First-principles data

Compound	System	Functional	Remark	IIR lost per cell (one line of equal height) [km/mol]
a-SiO2 with 4.1 surface OH sites per nm²	loss peak (mostly the C-C stretch of CH bonded to two C and Ru) in the infrared difference spectrum (after less before, reacting groups only, field normal to the surface, 20 cm-1 line width) of the step O-H* + O-Ru(EtCp)* → (O)2Ru* + EtCpH (earlier: Ru(EtCp)(dmpd) binds at O-H and loses dmpd as Hdmpd; dmpd = 2,4-dimethylpentadienyl), A_cell = 1.5 nm²	r2SCAN+rVV10	not checked against measurements; one small patch, and a learned potential made the glass; the product may have lower forms	1.8